Computed values

* taaffeite (Mg3BeAl8O16): r²SCAN gap slope with pressure 49.0 meV/GPa, calculated gap slope with log volume -10.0 eV, calculated least direct gap slope with log volume -10.0 eV, hydrostatic bulk modulus 204 GPa
* orthorhombic Lu(OH)2Cl (space group #62): r2SCAN+rVV10 gap slope with pressure -5.7 meV/GPa, calculated gap slope with log volume 0.35 eV, calculated least direct gap slope with log volume 0.35 eV, hydrostatic bulk modulus 62.1 GPa
* hexagonal Gd3MnAlS7 (space group #173): r²SCAN gap slope with pressure -12.2 meV/GPa, calculated gap slope with log volume 0.77 eV, calculated least direct gap slope with log volume 0.60 eV, log moment slope with log volume 0.04, hydrostatic bulk modulus 62.8 GPa
* 2H-WS2 (space group P63/mmc): r2SCAN+rVV10 gap slope with pressure -96.0 meV/GPa, calculated gap slope with log volume 3.98 eV, calculated least direct gap slope with log volume -0.70 eV, hydrostatic bulk modulus 41.5 GPa; vs observed: bulk modulus 61 GPa
* C10H15Br2Cl3O (space group P21): r2SCAN+rVV10 gap slope with pressure -65.1 meV/GPa, calculated gap slope with log volume 0.75 eV, calculated least direct gap slope with log volume 0.46 eV, hydrostatic bulk modulus 11.5 GPa
* monoclinic C10H8O6Zn (space group #15): r2SCAN+rVV10 gap slope with pressure 38.1 meV/GPa, calculated gap slope with log volume -0.48 eV, calculated least direct gap slope with log volume -0.71 eV, hydrostatic bulk modulus 12.7 GPa
* triclinic FeGa2SeS3 (space group #1): r²SCAN gap slope with pressure -12.7 meV/GPa, calculated gap slope with log volume 0.59 eV, calculated least direct gap slope with log volume 0.41 eV, log moment slope with log volume 0.07, hydrostatic bulk modulus 46.1 GPa
* rhombohedral ZnGa4As4S (space group #160): r²SCAN gap slope with pressure 88.1 meV/GPa, calculated gap slope with log volume -6.39 eV, calculated least direct gap slope with log volume -6.39 eV, hydrostatic bulk modulus 72.6 GPa
* monoclinic RuP3O9 (space group #14): r²SCAN gap slope with pressure 15.8 meV/GPa, calculated gap slope with log volume -0.75 eV, calculated least direct gap slope with log volume -0.58 eV, log moment slope with log volume 0.09, hydrostatic bulk modulus 47.4 GPa
* Cs2Mg(SeO4)2·6H2O Tutton's salt: r²SCAN gap slope with pressure 84.3 meV/GPa, calculated gap slope with log volume -2.04 eV, calculated least direct gap slope with log volume -2.07 eV, hydrostatic bulk modulus 24.2 GPa
* monoclinic Rb3Sn2(SO4)2Cl3 (space group #12): r²SCAN gap slope with pressure -85.5 meV/GPa, calculated gap slope with log volume 1.72 eV, calculated least direct gap slope with log volume 1.69 eV, hydrostatic bulk modulus 20.1 GPa
* YCuTe2 (space group P2/m): r2SCAN+rVV10 gap slope with pressure -79.1 meV/GPa, calculated gap slope with log volume 3.95 eV, calculated least direct gap slope with log volume 2.12 eV, hydrostatic bulk modulus 49.9 GPa
* orthorhombic Ca2Ta2O7 (space group #63): r²SCAN gap slope with pressure 14.7 meV/GPa, calculated gap slope with log volume -2.16 eV, calculated least direct gap slope with log volume -1.80 eV, hydrostatic bulk modulus 147 GPa
* IrF5 (space group C2/c): r2SCAN+rVV10 gap slope with pressure -9.8 meV/GPa, calculated gap slope with log volume 0.23 eV, calculated least direct gap slope with log volume 0.18 eV, log moment slope with log volume 0.09, hydrostatic bulk modulus 23.6 GPa
* triclinic C12H12FNO3 (space group #2): r2SCAN+rVV10 gap slope with pressure -72.8 meV/GPa, calculated gap slope with log volume 0.84 eV, calculated least direct gap slope with log volume 0.99 eV, hydrostatic bulk modulus 11.6 GPa
* orthorhombic MgZn2CrN4 (space group #31): r²SCAN gap slope with pressure 3.5 meV/GPa, calculated gap slope with log volume -0.55 eV, calculated least direct gap slope with log volume -1.50 eV, hydrostatic bulk modulus 157 GPa
* tetragonal Cs3BeBr5 (space group #140): r2SCAN+rVV10 gap slope with pressure 212 meV/GPa, calculated gap slope with log volume -3.23 eV, calculated least direct gap slope with log volume -3.05 eV, hydrostatic bulk modulus 15.2 GPa
* monoclinic K5ReO6 (space group #12): r²SCAN gap slope with pressure 18.4 meV/GPa, calculated gap slope with log volume -0.81 eV, calculated least direct gap slope with log volume -0.84 eV, hydrostatic bulk modulus 43.9 GPa
* Cs2V4O9 (space group P42/m): r2SCAN+U gap slope with pressure -1.0 meV/GPa, calculated gap slope with log volume 0.04 eV, calculated least direct gap slope with log volume 0.04 eV, log moment slope with log volume 0.11, hydrostatic bulk modulus 41.5 GPa
* tetragonal EuIr4In2Ge4 (space group #121): r²SCAN gap slope with pressure 3.0 meV/GPa, calculated gap slope with log volume -0.45 eV, calculated least direct gap slope with log volume -0.06 eV, log moment slope with log volume 0.04, hydrostatic bulk modulus 148 GPa
* Sr6Sb3P (space group P21/c): r2SCAN+rVV10 gap slope with pressure 33.4 meV/GPa, calculated gap slope with log volume -1.03 eV, calculated least direct gap slope with log volume -1.03 eV, hydrostatic bulk modulus 30.8 GPa
* monoclinic Na4Mn2(P2O7)F6 (space group #13): r2SCAN+U gap slope with pressure -39.4 meV/GPa, calculated gap slope with log volume 2.06 eV, calculated least direct gap slope with log volume 0.44 eV, log moment slope with log volume 0.07, hydrostatic bulk modulus 52.2 GPa
* monoclinic YGaO3 (space group #15): r²SCAN gap slope with pressure 58.8 meV/GPa, calculated gap slope with log volume -6.78 eV, calculated least direct gap slope with log volume -7.19 eV, hydrostatic bulk modulus 115 GPa
* Cd2OS (space group Cmc21): r²SCAN gap slope with pressure 29.3 meV/GPa, calculated gap slope with log volume -2.28 eV, calculated least direct gap slope with log volume -3.16 eV, hydrostatic bulk modulus 77.8 GPa